Computed values

PW6B95-D3(BJ)//ωB97X-D3(BJ) predicts that the initial complex formed between Al(CH3)(NH2)2 and NH3 in the gas phase before protolytic cleavage to Al(NH2)3 and CH4 (spin singlet) (remark: not checked against measurements) has a H − H(separated reactants) at 298 K of -74.7 kJ mol⁻¹. r²SCAN-D4//ωB97X-D3(BJ) predicts that the reactant complex of the gas-phase abstraction Pt(acac)2 + CH3 → Pt(CH3C(O)CHC(CH2)O)(acac) + CH4 (doublet; acac: acetylacetonate) (remark: not checked against measurements) has a H − H(separated reactants) at 298 K of -5.0 kJ mol⁻¹. PW6B95-D3(BJ)//ωB97X-D3(BJ) gives the product complex of the gas-phase abstraction Co(acac)2 + OH → Co(CH3C(O)CHC(CH2)O)(acac) + H2O (quintet; acac: acetylacetonate) (remark: not checked against measurements) a H − H(separated reactants) at 298 K of -124.3 kJ mol⁻¹. PBE0-D3(BJ)//ωB97X-D3(BJ) predicts that the reactant complex of the gas-phase protolysis InCl2I + HI → InClI2 + HCl (singlet) (remark: not checked against measurements) has a H − H(separated reactants) at 298 K of -31.1 kJ mol⁻¹. r²SCAN-D4//ωB97X-D3(BJ) predicts that the pre-reaction complex of the gas-phase protolysis RhF6 + CH3CH(CH3)OH → Rh(CH3CH(CH3)O)F5 + HF (on the quartet potential energy surface) (remark: not checked against measurements) has a H − H(separated reactants) at 298 K of -80.4 kJ mol⁻¹. ωB97M-V//ωB97X-D3(BJ) predicts that the product complex of the gas-phase ligand exchange Cu(iPr-amd) + SiH2Cl2 → CuH + SiHCl2N(C(CH3)(NCH(CH3)2))(CH(CH3)2) (singlet; iPr-amd: N,N'-diisopropylacetamidinate) (remark: not checked against measurements) has a H − H(separated reactants) at 298 K of -132.5 kJ mol⁻¹. PBE0-D3(BJ)//ωB97X-D3(BJ) gives an intermediate of the gas-phase ligand exchange In(CH3)3 + Al(N(CH3)2)3 → In(N(CH3)2)(CH3)2 + Al(N(CH3)2)2(CH3) (on the singlet surface, new bonds made with the old ones still present) (remark: not checked against measurements) a H − H(separated reactants) at 298 K of -102.0 kJ mol⁻¹. r²SCAN-D4//ωB97X-D3(BJ) gives an intermediate in the gas-phase protonolysis reaction SiH2INH2 + NH3 → SiH2(NH2)2 + HI (spin singlet, having only the reactant's H-N and the product's Si-N among the reacting bonds) (remark: not checked against measurements) a H − H(separated reactants) at 298 K of -3.3 kJ mol⁻¹. ωB97M-V//ωB97X-D3(BJ) gives the product complex of the gas-phase oxygen transfer Ir(hfac)(CO)2 + N2O → IrO(hfac)(CO)2 + N2 (singlet; hfac: hexafluoroacetylacetonate) (remark: not checked against measurements; spin-contaminated) a H − H(separated reactants) at 298 K of 87.7 kJ mol⁻¹. r²SCAN-D4//ωB97X-D3(BJ) predicts that the reactant complex of the gas-phase ligand exchange Cu(hfac)(vtms) + BH3 → CuH(vtms) + BH2OC(CF3)(CHC(CF3)(O)) (singlet; hfac: hexafluoroacetylacetonate, vtms: vinyltrimethylsilane, SiC5H12) (remark: not checked against measurements) has a H − H(separated reactants) at 298 K of -45.3 kJ mol⁻¹. PW6B95-D3(BJ)//ωB97X-D3(BJ) predicts that the reactant complex of the gas-phase ligand exchange ScHBr2 + AlH3 → ScH2Br + AlH2Br (singlet) (remark: not checked against measurements) has a H − H(separated reactants) at 298 K of -188.2 kJ mol⁻¹. r²SCAN-D4//ωB97X-D3(BJ) gives an intermediate species in the vapor-phase ligand exchange of SnCl2 with AlH(CH3)2 producing SnHCl and Al(CH3)2Cl (on the singlet surface, new bonds made with the old ones still present) (remark: not checked against measurements) a H − H(separated reactants) at 298 K of -145.9 kJ mol⁻¹. PBE0-D3(BJ)//ωB97X-D3(BJ) gives the product complex (PC) for the abstraction TiBr4(g) + GeH3(g) → TiBr3(g) + GeH3Br(g) (doublet spin state) (remark: not checked against measurements) a H − H(separated reactants) at 298 K of -104.6 kJ mol⁻¹. PBE0-D3(BJ)//ωB97X-D3(BJ) gives the reactant complex of the gas-phase ligand exchange Mo((CH3)3CN)2(N(CH3)2)2 + BH3 → MoH((CH3)3CN)2(N(CH3)2) + BH2N(CH3)2 (spin singlet) (remark: not checked against measurements) a H − H(separated reactants) at 298 K of -181.1 kJ mol⁻¹. PW6B95-D3(BJ)//ωB97X-D3(BJ) gives the post-reaction complex of the gas-phase protolysis Sb(N(CH3)2)3 + N2H4 → Sb(N(CH3)2)2(NH2NH) + HN(CH3)2 (spin singlet) (remark: not checked against measurements) a H − H(separated reactants) at 298 K of -21.5 kJ mol⁻¹. PW6B95-D3(BJ)//ωB97X-D3(BJ) gives the pre-reaction complex of the gas-phase protolysis PtF6 + HN(CH3)2 → Pt(N(CH3)2)F5 + HF (on the triplet surface) (remark: not checked against measurements; strong spin-orbit coupling is left out) a H − H(separated reactants) at 298 K of -273.4 kJ mol⁻¹. PW6B95-D3(BJ)//ωB97X-D3(BJ) gives the product complex of the gas-phase ligand exchange InCl3 + Ga(CH3)3 → In(CH3)Cl2 + Ga(CH3)2Cl (singlet) (remark: not checked against measurements) a H − H(separated reactants) at 298 K of -163.8 kJ mol⁻¹. PBE0-D3(BJ)//ωB97X-D3(BJ) predicts that the initial complex formed between NbI5 and H2O2 in the gas phase before protolytic cleavage to Nb(OOH)I4 and HI (spin singlet) (remark: not checked against measurements) has a H − H(separated reactants) at 298 K of -52.4 kJ mol⁻¹. ωB97M-V//ωB97X-D3(BJ) gives the reactant complex of the gas-phase protolysis TaH3Cp2 + CH3SH → TaH3(CH3S)Cp + CpH (spin singlet) (remark: not checked against measurements) a H − H(separated reactants) at 298 K of -16.1 kJ mol⁻¹. r²SCAN-D4//ωB97X-D3(BJ) predicts that the product complex of the gas-phase protolysis TaH2Cp2I + HI → TaHCp2I2 + H2 (spin singlet) (remark: not checked against measurements) has a H − H(separated reactants) at 298 K of -67.6 kJ mol⁻¹. PW6B95-D3(BJ)//ωB97X-D3(BJ) predicts that the reactant complex of the gas-phase reaction MoO2(acac)2 + SiH3NHSiH3 → MoO(N(SiH3)2)(acac)2(OH) (singlet; second reactant: a molecular model of an imide bridge; surface modeled: silicon nitride; acac: acetylacetonate) (remark: not checked against measurements) has a H − H(separated reactants) at 298 K of -36.5 kJ mol⁻¹. PW6B95-D3(BJ)//ωB97X-D3(BJ) predicts that the initial complex formed between BBr3 and CH3CH(CH3)OH in the gas phase before protolytic cleavage to BBr2OCH(CH3)2 and HBr (spin singlet) (remark: not checked against measurements) has a H − H(separated reactants) at 298 K of -61.5 kJ mol⁻¹. PW6B95-D3(BJ)//ωB97X-D3(BJ) gives the initial complex formed between WOF4 and H2O2 in the gas phase before protolytic cleavage to WO(OOH)F3 and HF (spin singlet) (remark: not checked against measurements) a H − H(separated reactants) at 298 K of -62.8 kJ mol⁻¹. PBE0-D3(BJ)//ωB97X-D3(BJ) predicts that an intermediate of the gas-phase ligand exchange Co(acac)2 + BCl3 → Co(acac)Cl + BCl2OC(CH3)(CHC(CH3)(O)) (quartet, with both the old and the new bonds; acac: acetylacetonate) (remark: not checked against measurements) has a H − H(separated reactants) at 298 K of -84.4 kJ mol⁻¹. r²SCAN-D4//ωB97X-D3(BJ) gives the reactant complex of the gas-phase protolysis Cu(hfac)(vtms) + CH3OH → Cu(CH3O)(vtms) + Hhfac (singlet; Hhfac: hexafluoroacetylacetone (enol), hfac: hexafluoroacetylacetonate, vtms: vinyltrimethylsilane, SiC5H12) (remark: not checked against measurements) a H − H(separated reactants) at 298 K of -32.7 kJ mol⁻¹. PW6B95-D3(BJ)//ωB97X-D3(BJ) predicts that the product complex for the gas-phase protonolysis reaction Rh(CH2CHCH2)3 + PH3 → Rh(CH2CHCH2)2(PH2) + CH3CHCH2 (spin singlet) (remark: not checked against measurements) has a H − H(separated reactants) at 298 K of -46.9 kJ mol⁻¹. PW6B95-D3(BJ)//ωB97X-D3(BJ) gives the reactant complex of the gas-phase abstraction Ru(CH3)Cp(CO)2 + CH3 → Ru(CH2)Cp(CO)2 + CH4 (doublet spin state) (remark: not checked against measurements) a H − H(separated reactants) at 298 K of -1.9 kJ mol⁻¹. r²SCAN-D4//ωB97X-D3(BJ) gives the reactant complex of the gas-phase abstraction Ru(CH2CHCHCH2)(PhEt) + Br → Ru(cyclo[C(CHCH3)CHCHCHCHCH])(CH2CHCHCH2) + HBr (doublet; PhEt: ethylbenzene) (remark: not checked against measurements) a H − H(separated reactants) at 298 K of -133.3 kJ mol⁻¹. PBE0-D3(BJ)//ωB97X-D3(BJ) predicts that the product complex of the gas-phase silylation Zn(C2H5)2 + Si2Cl6 → Zn(SiCl3)(C2H5) + SiCl3CH2CH3 (singlet) (remark: not checked against measurements) has a H − H(separated reactants) at 298 K of -105.5 kJ mol⁻¹. ωB97M-V//ωB97X-D3(BJ) gives the initial complex formed between MoBr4 and N2H4 in the gas phase before protolytic cleavage to Mo(NH2NH)Br3 and HBr (on the triplet surface) (remark: not checked against measurements) a H − H(separated reactants) at 298 K of -115.1 kJ mol⁻¹. r²SCAN-D4//ωB97X-D3(BJ) gives the product complex of the gas-phase protolysis Mo((CH3)3CN)2(N(CH3)2)2 + N2H4 → Mo((CH3)3CN)2(N(CH3)2)(NH2NH) + HN(CH3)2 (spin singlet) (remark: not checked against measurements) a H − H(separated reactants) at 298 K of -28.3 kJ mol⁻¹. PW6B95-D3(BJ)//ωB97X-D3(BJ) predicts that an intermediate of the gas-phase oxidative addition Ru(dmbd)(CO)2 + PH3 → RuH(dmbd)(PH2)(CO)2 (singlet, with both the old and the new bonds; dmbd: 2,3-dimethylbutadiene) (remark: not checked against measurements) has a H − H(separated reactants) at 298 K of -66.0 kJ mol⁻¹.